formula & space group & system & theory & remark & result \\
\hline
Mg$_3$B$_5$C & #187 & spin-orbit: if heavy & r²SCAN & - & electrical resistivity of a square nanowire 8 nm wide at 300 K (r2SCAN, with any SOC correction) 15.5 uOhm cm \\
SmHgW$_2$O$_8$ & #2 & - & r²SCAN+rVV10 & - & elastic shear modulus 28 GPa; tensile modulus 73 GPa \\
HgCdTe$_2$ & #122 & temperature: 300 & r²SCAN & - & lattice contribution to the thermal conductivity at 300 K, maximized over direction (Boltzmann equation, r2SCAN functional) 0.91 W/(m·K); average lattice thermal conductivity κ$_L$ at 300 K without isotope scattering (Boltzmann transport equation, r2SCAN) 0.86 W/(m·K); four-phonon scattering fraction for heat-carrying modes at 300 K from the Boltzmann transport equation with r2SCAN 36.0 %; MFP below which phonons contribute 50% of κ$_{lat}$ at 300 K (r²SCAN, BTE) 46.1 nm; lattice thermal conductivity along the a axis at 300 K from the Boltzmann transport equation with r2SCAN 0.83 W/(m·K); phonon thermal conductivity along b at 300 K from r²SCAN Boltzmann transport calculations 0.83 W/(m·K) \\
Pt$_2$Si & #189 & - & r²SCAN & - & elastic shear modulus 32 GPa; tensile modulus 92 GPa \\
LuTi$_2$B$_4$C & #166 & (01$\bar{1}$5) slab & r²SCAN & - & vacuum work function 3.8 eV \\
As2Te3 & P21/c & temperature: 300, bands: hse06, carriers: holes, doping: 19 & AMSET without the carriers' screening of phonons (r²SCAN's bands fitted to HSE06's, with spin-orbit coupling) & - & POP share of the total hole scattering rate at 300 K (pure crystal) 80 %; 1/τ$_{POP}$ (holes, pure crystal, 300 K) 35.2 per ps; hole conductivity σ$_p$ from AMSET (10¹⁹ holes/cm³, 300 K) 56 S/cm; S (AMSET, p = 10¹⁹ cm⁻³, T = 300 K) 327 uV/K \\
YBC$_5$ & #38 & (102) slab & r²SCAN & - & surface energy γ 1.4 J/m2 \\
Pb$_3$MgSe$_2$S$_2$ & #139 & - & r²SCAN+rVV10 & with spin-orbit coupling & ΔE vs. competing phases 111 meV atom⁻¹ \\
Mg$_4$RhZn & #97 & - & r²SCAN-L & - & cell volume per atom 18 A^3/atom \\
Cs2BaPbF6 & P21/c & - & r²SCAN & - & theoretical energy gap 5.3 eV \\
AgCuHgZnBr$_6$ & #5 & - & r²SCAN+rVV10 & - & crystallographic density D$_x$ 5.59 g cm⁻³; ΔE vs. competing phases 26 meV atom⁻¹; E$_{coh}$ 2.46 eV atom⁻¹ \\
Mg$_7$NiO$_8$ & #123 & temperature: 300, grain: 20 & Boltzmann equation in r²SCAN+U & - & r2SCAN+U BTE mode-averaged phonon linewidth normalized by frequency at 300 K 0.78 % \\
KAgAl2O4 & P-3m1 & temperature: 300 & Boltzmann equation in PET-MAD, on a structure that the potential relaxed and DFT didn't & - & coherence (tunnelling) conductivity normalised to total κ$_L$ at 300 K (BTE, MLIP force constants) 1.34 %; τ$_{4ph}$⁻¹/τ$_{tot}$⁻¹ for heat-carrying phonons at T = 300 K (machine-learned potential, Boltzmann equation) 5.9 %; κ-weighted median phonon MFP (MLIP, BTE, 300 K) 26.0 nm; phonon thermal conductivity along a at 300 K from the BTE with MLIP force constants 26.47 W/(m·K); BTE-calculated LTC along the b axis at 300 K using a machine-learning force field (MLFF) 26.47 W/(m·K); c-axis lattice thermal conductivity at 300 K from the Boltzmann transport equation with a machine-learned potential 10.61 W/(m·K) \\
YNbB$_4$ & #191 & - & r²SCAN & - & formation energy -0.7 eV atom⁻¹ \\
KBaBiCdO$_6$ & #216 & - & r²SCAN+rVV10 & - & cell volume per atom 15 A^3/atom \\
MoB$_2$Te$_4$ & #187 & temperature: 300 & r²SCAN+rVV10 & - & lattice contribution to the thermal conductivity at 300 K, maximized over direction (Boltzmann equation, r2SCAN functional) 52.96 W/(m·K); average lattice thermal conductivity κ$_L$ at 300 K without isotope scattering (Boltzmann transport equation, r2SCAN) 46.81 W/(m·K); four-phonon scattering fraction for heat-carrying modes at 300 K from the Boltzmann transport equation with r2SCAN 4.0 %; MFP below which phonons contribute 50% of κ$_{lat}$ at 300 K (r²SCAN, BTE) 151.5 nm; lattice thermal conductivity along the a axis at 300 K from the Boltzmann transport equation with r2SCAN 52.96 W/(m·K); phonon thermal conductivity along b at 300 K from r²SCAN Boltzmann transport calculations 52.96 W/(m·K) \\